With DFT (PBEsol), we obtain for Hg-site Bi (3-fold site) in cesium mercury tin sulfide Cs₂Hg₃Sn₂S₈ (P1̄, No. 2) (site fraction 1/6) a computed widest gap near the Fermi level of 1.253 eV and a computed gap between filled and empty levels of 0.000 eV.

With DFT (PBEsol), we obtain for a neutral missing Se atom (site 2 of 2) in beryllium zinc selenide BeZnSe₂ (Pmc2₁, No. 26) (32 atoms/cell) a computed widest gap near the Fermi level of 2.131 eV and a computed gap between filled and empty levels of 2.131 eV.

Calculations on a two-dimensional structure of scandium selenide ScSe₂ with hybrid DFT (HSE06) yield a computed widest gap near the Fermi level of 2.638 eV and a computed gap between filled and empty levels of 2.638 eV.

With MS1, we obtain for neutral interstitial Rb in rubidium manganese iodide Rb₂MnI₆ (Fm3̄m, No. 225) (36 atoms/cell) a computed widest gap near the Fermi level of 0.863 eV and a computed gap between filled and empty levels of 0.000 eV.

Calculations on calcium tungsten oxide (I4₁/a, No. 88) with DFT (LDA) yield a computed widest gap near the Fermi level of 4.169 eV and a computed gap between filled and empty levels of 4.169 eV.

As measured, undoped ZnTe (F-43m) has a band gap of 2.26 eV (bulk). With DFT (PBEsol), we obtain for Zn-site Cr in zinc telluride (site fraction 1/16) a computed widest gap near the Fermi level of 0.675 eV and a computed gap between filled and empty levels of 0.000 eV.

With optB86b-vdW, we obtain for Al₃Ga₂BAs₆ (Pm, No. 6) a computed widest gap near the Fermi level of 0.518 eV and a computed gap between filled and empty levels of 0.518 eV.

Calculations on Te-site Cl in Sb₂Se₂Te (R3m, No. 160) (site fraction 1/7) with HSE06+D3(BJ) yield a computed widest gap near the Fermi level of 0.477 eV and a computed gap between filled and empty levels of 0.000 eV.